Calculated properties

SOGGA11 run on In3Al4P7 [R3m] finished: m_h* (harmonic average over directions) = 0.272 m_0
DFT (PBEsol) run on monoclinic MoNa2O2S2 [C2/c] (remark: doubtful: it relaxed to a cell whose proportions differ from the given one's by over 8%) finished: m_h* (harmonic average over directions) = 1.575 m_0, G_H = 6.40 GPa, VRH Young's modulus = 16.14 GPa, Poisson's ratio from the Hill-averaged bulk and shear moduli = 0.260, v_L (polycrystal) = 2.634 km/s
BEEF-vdW run on rhombohedral potassium hexafluoroaurate [R-3] finished: m_h* (harmonic average over directions) = 4.322 m_0, G_H = 9.58 GPa, VRH Young's modulus = 24.78 GPa, C11 = 35.40 GPa, C12 = 13.94 GPa
LDA+U run on trigonal VMnInF6 [P312] finished: m_h* (harmonic average over directions) = 2.178 m_0, maximum site-projected spin moment = 4.639 Bohr magnetons
r2SCAN meta-GGA run on tetragonal KRbTe [P4/nmm] (remark: doubtful) finished: m_h* (harmonic average over directions) = 1.473 m_0
r2SCAN meta-GGA run on rhombohedral Mg3Ba3Sb2AsH3 [R3] finished: m_h* (harmonic average over directions) = 0.619 m_0, largest normal-mode wavenumber at the simulation cell's Brillouin-zone center = 1043 cm⁻¹, ΔE_mix vs. P3m1 BaMgAsH and P3m1 BaMgSbH = 1.850 meV atom⁻¹
r2SCAN meta-GGA run on orthorhombic ordered Mg0.5Hg0.5Te [Pmn21] finished: m_h* (harmonic average over directions) = 0.431 m_0
optB86b-vdW run on rhombohedral ScSI [R-3m] finished: m_h* (harmonic average over directions) = 0.699 m_0
r²SCAN+D4 run on tetragonal AgRbCs4O2Te [P4/mmm] (remark: doubtful) finished: m_h* (harmonic average over directions) = 1.682 m_0
DFT (PBEsol) run on cubic AlK2LiCl6 [Fm-3m] (remark: doubtful) finished: m_h* (harmonic average over directions) = 1.211 m_0
DFT (PBEsol) run on tetragonal Cd2MgBeTe4 [P-42m] finished: m_h* (harmonic average over directions) = 0.291 m_0, G_H = 17.04 GPa, VRH Young's modulus = 45.23 GPa, largest normal-mode wavenumber at the simulation cell's Brillouin-zone center = 409.6 cm⁻¹, ΔE_mix vs. P-43m BeCd3Te4 and P-43m BeMg3Te4 = -0.256 meV atom⁻¹, Poisson's ratio from the Hill-averaged bulk and shear moduli = 0.328
SCAN run on rhombohedral Bi2Au3Rb2Cs [R-3m] finished: m_h* (harmonic average over directions) = 0.359 m_0
PBEsol+D3(BJ) run on monoclinic ordered Zn0.5Cd0.5O2 [P21/c] finished: m_h* (harmonic average over directions) = 1.118 m_0, G_H = 52.00 GPa, VRH Young's modulus = 140.6 GPa, largest normal-mode wavenumber at the simulation cell's Brillouin-zone center = 848.9 cm⁻¹, ΔE_mix vs. Pa-3 ZnO2 and Pa-3 CdO2 = 25.24 meV atom⁻¹, Poisson's ratio from the Hill-averaged bulk and shear moduli = 0.352
MS1 run on tetragonal Li2RbF3 [I4/mmm] finished: m_h* (harmonic average over directions) = 2.328 m_0
GLLB-SC run on MgTl2SiSe4 [I-42m] finished: m_h* (harmonic average over directions) = 0.698 m_0
SCAN+rVV10 run on monoclinic Be2Si2Bi3Sb [C2] finished: m_h* (harmonic average over directions) = 0.118 m_0, ΔE_mix vs. I-42d BeSiSb2 and I-42d BeSiBi2 = 1.115 meV atom⁻¹